Computed values

crystal, system, method, remark, result
RhCl(PF3)2* + BH2* → Rh(PF3)2* + BH2Cl* on Rh(111), -, harmonic transition-state theory on rev-vdW-DF2, this method missed its lab check on barriers; further bonds break past the saddle, "log10 of the forward rate constant in s⁻¹ (200 °C, per site at unit coverages) 7.9; log10 of the forward rate constant in s⁻¹ (300 °C, per site at unit coverages) 8.7; log10 of the forward rate constant in s⁻¹ (400 °C, per site at unit coverages) 9.3; log10 of the backward rate constant in s⁻¹ (300 °C, per site at unit coverages) 11.1"
gaseous Ni(CO)(PF3)⁺, "doublet, cation of: carbonyl(trifluorophosphine)nickel", ωB97X-D3(BJ), -, Hirshfeld charge on the Ni atom 0.35 e; Hirshfeld charge on the carbonyl ligand 0.27 e; Hirshfeld charge on the trifluorophosphine ligand 0.38 e; Hirshfeld spin population on the Ni atom 0.98; Hirshfeld spin population on the carbonyl ligand 0.01; Hirshfeld spin population on the trifluorophosphine ligand 0.01
a shorted capacitor of polar (Pca21) HfO2 (111) between N-ended MoN(0001) electrodes, "6 cation planes thick, NiAs-type MoN strained to fit the film, abrupt single-domain model, polarization counted from cubic fluorite", r2SCAN+rVV10, not checked against measurements; the electrode is strained by up to 5.9%; an electrode reconstructed, out-of-plane polarization in the film's middle as a share of the bulk's 87 %
4H-silicon carbide, "native carbon interstitial, 4H polytype, charge -1, spin 1/2, about Cs symmetry, nucleus: Si with 4 C at 1.78 to 1.90 Å, 1.78 Å from the atom with the most spin, the lower in isotropic coupling's size of 2 such", r2SCAN on HSE06 geometries, the isotropic part lacks core polarization, isotropic ²⁹Si hyperfine coupling a 31.5 MHz; axial ²⁹Si hyperfine coupling b (A∥ = a + 2b) 0.59 MHz